Calculated properties

Compound  Space group  System  Theory  Substitution energy [eV]
CoAu2In2  P3m1  Ga(Au) center (11-fold site), 1 out of 12  PBEsol  0.2
Hf5Ga  Cmmm  Li(Ga) center, 1 out of 6  PBEsol  2.0